Computed values

amorphous SiO2 with 4.1 OH per nm², surface O atom (bonded to Si, and to C of the adsorbate; 2.3 Å below the adsorbate-free surface's top heavy atom) beside reacted CO2 (inserted into a surface Si-O bond), coverage 0.69 per nm² by HSE06 ΔSCF on r2SCAN+rVV10 geometries (remark: its lab check passed, but had no case like this; one small patch, and a learned potential made the glass; the surface is metastable, as it has a lower form; other products may be lower) => EB(O 1s) (adsorbate-free surface E_vac = 0, calibrated to one experimental line) 539.49 eV, O 1s chemical shift referenced to the substrate's own O 1s line 1.32 eV
hydroxylated α-Al2O3(0001), with 15.3 bridging OH per nm², surface O atom (bonded to H and 2 Al, and to Zr of the adsorbate; donating an H bond to O; 0.1 Å above the adsorbate-free surface's top heavy atom; one of 2 alike) beside the adsorbed product of the step O-H* + Zr(NMe2)4 → O-Zr(NMe2)3* + HNMe2, coverage 0.73 per nm² by HSE06 ΔSCF on r2SCAN+rVV10 geometries (remark: its lab check passed, but had no case like this; the product may have lower forms) => EB(O 1s) (adsorbate-free surface E_vac = 0, calibrated to one experimental line) 535.72 eV, O 1s chemical shift referenced to the substrate's own O 1s line 1.56 eV
hydroxylated monoclinic HfO2(-111), with 2.3 terminal OH, 2.3 bridging OH and 2.3 H2O per nm², O atom (in CHO2; bonded to C; accepting 3 H bonds from O) of reacted HCOOH (split into CHO2 (on Hf) and H (on O)), coverage 0.76 per nm² by HSE06 ΔSCF on r2SCAN+rVV10 geometries (remark: its lab check passed, but had no case like this; other products may be lower) => EB(O 1s) (adsorbate-free surface E_vac = 0, calibrated to one experimental line) 536.86 eV, O 1s chemical shift referenced to the substrate's own O 1s line 2.13 eV